Calculated properties

## amorphous Al2O3 between TaN(001) electrodes with 4.8 more O per nm², O atom (bonded to 2 Al at 1.72 to 1.74 Å and 1 La at 2.36 Å; bonded to the added La; 2.8 Å into the amorphous Al2O3 from the electrode's outer plane) at La on Ta's site (0.8 Å outside the electrode's outer plane) in a stack
r2SCAN ΔSCF results
remark: atoms' shifts narrowly missed their lab check; one small model of the interface; the stack has a lower, rebuilt form; includes a wider rearrangement of the stack; atoms move off their sites
O 1s binding energy shift with respect to the same atom without the defect: -0.45 eV

## (-111)-oriented monoclinic HfO2 after surface hydroxylation (2.3 × 10¹⁴ terminal and 2.3 × 10¹⁴ bridging OH groups/cm²), O atom (in C8H20N2OTa; bonded to H and Ta, and to Hf of the surface) of the adsorbed product of the step O-Ta(NtBu)(NEt2)2* + H2O → O-Ta(NtBu)(NEt2)(OH)* + HNEt2 (earlier: Ta(NtBu)(NEt2)3 binds at O-H and loses NEt2 as HNEt2), 0.76 nm⁻² coverage
HSE06 ΔSCF on r2SCAN+rVV10 geometries results
remark: not checked against measurements; the product may have lower forms
shift in O 1s core ionisation energy relative to oxygen attached to 2 H in H2O gas: -2.70 eV

## cubic Sc2O3 [Ia-3], F on O's site next to a vacancy of O, charge +1, atom: O with 4 Sc at 2.10 to 2.18 Å and 1 F at 2.71 Å, 2.6 Å from the defect
PBEsol ΔSCF on r2SCAN geometries results
remark: such values missed their lab check
O 1s BE shift vs. pristine crystal: 0.35 eV

## amorphous In-Ga-Zn oxide (In:Ga:Zn = 2:3:1), O atom (of a hydroxyl; neighbours Ga at 1.87 Å (which has 4 O), Ga at 2.26 Å (5 O), In at 2.32 Å (6 O); H at 0.993 Å; 0.99 Å from the defect) at interstitial H (charge +1; as a hydroxyl; nearest metals Zn at 2.3 Å, Zn at 2.4 Å, Ga at 2.4 Å, Ga at 2.5 Å and In at 3.0 Å)
HSE06 ΔSCF on r2SCAN geometries results
remark: a learned potential made the glass; without the cell's charged background, about 0.2 eV higher per unit of positive charge
O 1s binding energy relative to the average for oxygen in the defect-free film: 1.38 eV